compound & space group & case & observed & functional & remark & result \\
\hline
YAl$_{3}$N$_{4}$ & No. 12 & Cd$_{Al}$ center (6-fold site), 1 in 12 & - & r2SCAN+rVV10 & doubtful: the moment doesn't fit the electron count, so bands are partly filled on this k-mesh & net magnetic moment of the simulation cell (spin only) 0.881 μ_B; maximum atom-resolved spin moment 0.085 μ_B \\
rock-salt SnTe & No. 225 & (001) face, 15.7 Å film & SnTe (Fm-3m): electron affinity = 4.2 eV (8e+20 carriers per cm³, from Al-Al2O3-SnTe junction, tunnelling) & rSCAN & - & electron affinity 3.82 eV \\
ordered Na$_{0.75}$Li$_{0.25}$NbO$_{3}$ & No. 146 & - & - & SevenNet-l3i5 (machine-learned potential) & - & aggregate shear-wave velocity V$_{S}$ 2.892 km/s; Θ$_{D}$ (elastic) 409.0 K \\
LiIn & Pm-3m & (110) surface, 9.4 Å film & - & r2SCAN+D4 & doubtful: it includes the strain energy of another functional's geometry & surface energy per unit area 0.50 J m⁻² \\
ordered In$_{0.5}$Ga$_{0.5}$Te & - & Ge$_{Ga}$ center in a sheet, 1 in 9 & - & PBEsol & doubtful & work function φ 4.29 eV \\
1T-TiSe2 & P-3m1 & - & - & vdW-DF & doubtful: it includes the strain energy of another functional's geometry & ΔE$_{f}$ -1.09 eV atom⁻¹ \\
CuGaSSe & No. 9 & - & - & PBE & - & aggregate shear-wave velocity V$_{S}$ 2.564 km/s; Θ$_{D}$ (elastic) 309.5 K \\
TiCoNiSi$_{6}$ & No. 156 & neutral Co$_{Si}$ center (next to 3 Co, 6 Si and 1 Ti), 36-atom cell, from the pure elements & - & LDA & doubtful: it includes the strain energy of another functional's geometry & formation energy 1.00 eV \\
AuAgI2 & R3m & (11-20) surface, 9.1 Å film & - & revPBE & doubtful: it includes the strain energy of another functional's geometry & surface energy per unit area -0.12 J m⁻² \\
Ge$_{2}$BiSbS$_{5}$ & No. 160 & neutral Li$_{i}$ center, 36-atom cell & - & rev-vdW-DF2 & - & calculated energy of the lowest unoccupied state relative to the highest occupied state 0.000 eV \\
ordered CdS$_{0.6}$Se$_{0.4}$ & No. 160 & Sb$_{Se}$ center (site 1 of 2), 16.7% Sb & - & PBEsol & doubtful: the moment doesn't fit the electron count, so bands are partly filled on this k-mesh & calculated energy of the lowest unoccupied state relative to the highest occupied state 0.000 eV \\
CrB-type ScSi & - & (001) face, 7.3 Å film & - & PBE & doubtful: it includes the strain energy of another functional's geometry & surface energy per unit area 1.39 J m⁻² \\
HfSnS$_{4}$ & No. 164 & - & - & PBE0 & - & calculated maximum bandgap in the neighbourhood of the Fermi energy 2.528 eV; calculated energy of the lowest unoccupied state relative to the highest occupied state 2.528 eV \\
Ga$_{4}$Al$_{2}$P$_{3}$As$_{3}$ & No. 8 & - & - & PBE & - & ΔE$_{f}$ -0.43 eV atom⁻¹ \\
Al$_{6}$VGaO$_{12}$ & No. 146 & - & - & PBEsol & doubtful & maximum atom-resolved spin moment 1.820 μ_B \\
GeSb$_{2}$Te$_{4}$ & No. 160 & free-standing 2D crystal, 1 layer & - & rev-vdW-DF2 & doubtful & electron affinity 4.94 eV \\
ordered W$_{0.75}$Mo$_{0.25}$S$_{0.5}$Se$_{1.5}$ & No. 8 & neutral Mo$_{i}$ center, 24-atom cell & - & r²SCAN & - & calculated energy of the lowest unoccupied state relative to the highest occupied state 0.000 eV \\
orthorhombic ZnSiN2 & Pna21 & (100) surface, 7.9 Å film & - & HSE06@PBE & - & calculated band-gap energy 3.46 eV \\
Li$_{2}$Sr & No. 227 & - & - & LDA & - & DOS near E$_{F}$ (about ±0.4 eV) 0.802 states/eV per atom \\
GaS & R-3m & sheet, 3 layers & - & r2SCAN+D3(BJ) & - & electron affinity 3.78 eV \\
ordered Hf$_{0.5}$Ti$_{0.5}$O$_{2}$ & No. 11 & - & - & PBE & - & shortest interatomic distance 1.749 Å \\
InGaS$_{3}$ & No. 161 & (11-20) face, 9.5 Å film & - & HSE06@PBE & - & electron affinity 5.23 eV \\
In2NS & R-3m & neutral S-on-N antisite, 28-atom cell & - & PBE & - & DOS near E$_{F}$ (about ±0.4 eV) 0.259 states/eV per atom \\
InAlO$_{3}$ & No. 155 & Ti$_{Al}$ center, 1 in 8 & - & PBE & - & ΔE$_{sub}$ 0.57 eV \\